Computed values

| Crystal | Symmetry | System | Functional | Remark | Result |
|---|---|---|---|---|---|
| lone Cr adatom on a suspended 1T-PtSe2 sheet, one layer thick, with a single Pt vacancy | - | - | RPBE on r2SCAN+rVV10 geometries | the same calculation in r2SCAN+rVV10 missed its lab check; may not be converged; the atom pulls one of the sheet's from its place; a much deeper state that heals the lattice may be missing | binding energy at the most stable site, relative to the free atom (positive = bound) 6.31 eV; energy of the most strongly bound site measured from the adatom state on the pristine sheet -5.19 eV |
| 1T-PtS2 monolayer, free-standing, with one top-side S point vacancy and one Cr atom | - | - | HSE06+rVV10 on r2SCAN+rVV10 geometries | the same calculation in r2SCAN+rVV10 missed its lab check; a lower state that displaces an atom of the sheet isn't counted | binding energy at the most stable site, relative to the free atom (positive = bound) 3.23 eV; energy of the most strongly bound site measured from the adatom state on the pristine sheet -1.56 eV |
| isolated Na atom on a suspended pristine 1T-SnS2 monolayer | - | - | r2SCAN+rVV10 | this method missed its lab check | binding energy at the most stable site, relative to the free atom (positive = bound) 2.37 eV; energy at the penetration transition state, referenced to the free atom 1.65 eV; formation energy at the most stable site, referenced to bulk Na -1.24 eV; saddle-point energy for Na permeation through the sheet, relative to bulk Na 2.78 eV |
| Hf/1H-MoSe2 monolayer with one upper-face Se monovacancy (one Hf atom, no substrate) | - | - | RPBE on r2SCAN+rVV10 geometries | the same calculation in r2SCAN+rVV10 missed its lab check | binding energy at the most stable site, relative to the free atom (positive = bound) 5.77 eV; energy of the most strongly bound site measured from the adatom state on the pristine sheet -4.30 eV |
| 1T-PtS2 monolayer, free-standing, with one top-side S point vacancy and one Sb atom | - | - | r2SCAN+rVV10 | this method missed its lab check; may not be converged | binding energy at the most stable site, relative to the free atom (positive = bound) 3.52 eV; energy at the penetration transition state, referenced to the free atom -0.39 eV; formation energy at the most stable site, referenced to bulk Sb -0.73 eV; saddle-point energy for Sb permeation through the sheet, relative to bulk Sb 2.40 eV; energy of the most strongly bound site measured from the adatom state on the pristine sheet -2.59 eV; energy at the top of the pass-through path measured from the adatom state on the pristine monolayer 0.54 eV |
| isolated Bi atom on suspended single-layer h-BN with a V_B defect whose 3 nearest-neighbour atoms are replaced by O | - | - | rev-vdW-DF2 on r2SCAN+rVV10 geometries | the same calculation in r2SCAN+rVV10 missed its lab check | binding energy at the most stable site, relative to the free atom (positive = bound) 0.20 eV; energy at the penetration transition state, referenced to the free atom 5.34 eV; energy of the most strongly bound site measured from the adatom state on the pristine sheet -0.02 eV; energy at the top of the pass-through path measured from the adatom state on the pristine monolayer 5.51 eV |
| Au/1H-MoS2 free-standing monolayer with one S2 double vacancy, both S atoms of a column removed (one Au atom) | - | - | rev-vdW-DF2 on r2SCAN+rVV10 geometries | the same calculation in r2SCAN+rVV10 missed its lab check | binding energy at the most stable site, relative to the free atom (positive = bound) 2.74 eV; energy at the penetration transition state, referenced to the free atom 0.63 eV; energy of the most strongly bound site measured from the adatom state on the pristine sheet -1.84 eV; energy at the top of the pass-through path measured from the adatom state on the pristine monolayer 1.53 eV |
| copper | Fm-3m | B-P pair (interstitial B and P on Cu's site), supercell size: 108 sites | r²SCAN | not checked against measurements; the lone B has another site of nearly the same energy | binding energy of the lowest-energy configuration found (positive = attractive) 0.435 eV |